Simulation summary

Pt(MeCp)Me3 adsorbed on hydroxylated monoclinic HfO2(-111), with 2.3 terminal OH, 2.3 bridging OH and 2.3 H2O per nm², coverage 0.76 per nm², intact by r²SCAN+rVV10 (remark: not checked against measurements) => binding energy to the surface (negative if bound) -0.83 eV
SiH2(NMe2)2 adsorbed on bare Si(100), with buckled dimers (p(2×2)), coverage 0.85 per nm², intact by ωB97M-V//r²SCAN+rVV10 (remark: the same calculation in r2SCAN+rVV10 missed its lab check; partly dissociated, with a bond stretched by over 18%) => binding energy to the surface (negative if bound) -2.87 eV
HF adsorbate on a bare diamond(100) slab, symmetric (2×1) dimer reconstruction, coverage 0.99 per nm², intact by RPA+rSE@PBEsol//r²SCAN+rVV10 (remark: not checked against measurements; probably bound too strongly, as single excitations are large) => binding energy to the surface (negative if bound) -0.16 eV
SiMe2(NMe2)2 adsorbed on bare C54-TiSi2(001), coverage 0.64 per nm², intact by r²SCAN+rVV10 (remark: not checked against measurements; the thin slab distorts; the surface is metastable, as it has a lower form) => binding energy to the surface (negative if bound) -1.28 eV
NH3 adsorbed on Ru(10-15) by optB88-vdW//rev-vdW-DF2 (remark: the same calculation in rev-vdW-DF2 missed its lab check) => ΔE_ads (negative for stable adsorption) -1.33 eV
NiCp2 adsorbed on hydroxylated monoclinic ZrO2(-111), with 4.5 bridging OH per nm², coverage 0.75 per nm², intact by RPBE-D3//r²SCAN+rVV10 (remark: not checked against measurements) => binding energy to the surface (negative if bound) -0.77 eV
Cr(CO)6 adsorbed on α-cristobalite SiO2(101) with 2.4 OSiMe3 and 2.4 OH per nm², coverage 0.61 per nm², intact by r²SCAN+rVV10 (remark: not checked against measurements; one of several forms of this termination) => binding energy to the surface (negative if bound) -0.47 eV
SiH3(NMe2) adsorbed on Si0.5Ge0.5(100)-(2×1), with one H on each dimer atom, coverage 0.82 per nm², intact by RPBE-D3//r²SCAN+rVV10 (remark: not checked against measurements; one random arrangement of the alloy) => binding energy to the surface (negative if bound) -0.34 eV
AlH2(CH3CH(CH3)O) adsorbed on Al-terminated γ-TiAl(110) by RPBE//rev-vdW-DF2 (remark: the same calculation in rev-vdW-DF2 missed its lab check; some starts fell apart, so it may be short-lived) => ΔE_ads (negative for stable adsorption) -1.61 eV, energy of formation from Al(s), CH₄(g), H₂O(g) and H₂(g) 1.13 eV
TiF4 adsorbed on bare anatase TiO2(101), coverage 0.86 per nm², intact by rev-vdW-DF2//r²SCAN+rVV10 (remark: not checked against measurements) => binding energy to the surface (negative if bound) -1.14 eV
Ta(NMe2)5 adsorbed on bare MgO(100), coverage 0.71 per nm², intact by HSE06-D3//r²SCAN+rVV10 (remark: not checked against measurements) => binding energy to the surface (negative if bound) -1.38 eV
C₂H₂(ads) on Zn-precovered Ir(111) with an Zn areal density of 15.5 × 10^14 cm⁻², 1.03 nm² cell by rev-vdW-DF2 (remark: this method missed its lab check on clean surfaces) => ΔE_ads (negative for stable adsorption) -0.76 eV, weakening of adsorption relative to the clean surface (positive if weaker) 2.29 eV
HF adsorbate on the clean (111) surface of nickel, coverage 1.20 per nm², intact by rev-vdW-DF2 (remark: the same calculation in r2SCAN+rVV10 missed its lab check) => binding energy to the surface (negative if bound) -0.16 eV
Mo(CO)₆ on NH-terminated TiN(111), with 1 ML NH in the next-layer N sites, coverage 1.08 per nm², intact by rev-vdW-DF2 (remark: not checked against measurements; an idealized termination) => binding energy to the surface (negative if bound) -0.37 eV
MeSH adsorbed on bare Mo(110), coverage 0.89 per nm², intact by r²SCAN+rVV10 (remark: this method missed its lab check; at best metastable, as a reacted form is lower in r2SCAN+rVV10) => binding energy to the surface (negative if bound) -1.80 eV
adsorbed ethanol on the bare (111) surface of copper, coverage 1.14 per nm², intact by r²SCAN+rVV10 (remark: this method missed its lab check) => binding energy to the surface (negative if bound) -0.65 eV